Computed values

tantalum oxide phosphate (space group Pnma), conduction-band electrons by HSE06 + SOC -> thermopower at 300 K for a doping level of 1e+18 cm⁻³ -632 uV/K, thermopower at 300 K for a doping level of 1e+19 cm⁻³ -435 uV/K, thermopower at 300 K for a doping level of 1e+20 cm⁻³ -249 uV/K, thermopower at 300 K for a doping level of 1e+21 cm⁻³ -77 uV/K
tetragonal Ba2YCu3O6 by r2SCAN (remark: may be too low, without LO-TO splitting) -> highest phonon frequency ω_max 639 cm^-1
KUO3 (space group Pm-3m) by r²SCAN+U -> averaged K self-IFC 35 N/m, averaged U self-IFC 469 N/m, averaged O self-IFC 125 N/m
Ta5Se2 (space group I4/mmm) by r2SCAN -> critical temperature for superconductivity with Coulomb parameter μ* = 0.10 7.0 K, critical temperature for superconductivity with Coulomb parameter μ* = 0.16 4.3 K